DFT results

1. GaIn3As3Sb (strain: −2%): VASP (HSE06, coarse mesh) radiative coefficient B 0.396 10⁻¹⁰ cm³/s, log10 of the direct hole Auger coefficient Cp -26.05 cm⁶/s, height of the lowest X or L valley 0.477 eV